Computed values

## Sn2Si3 (I-4m2)
PET-OMat-S (machine-learned potential) results
formation energy: 0.15 eV/atom

## SrAuBi (F-43m)
DFT (LDA) results
remark: doubtful: it includes the strain energy of another functional's geometry
formation energy: -0.74 eV/atom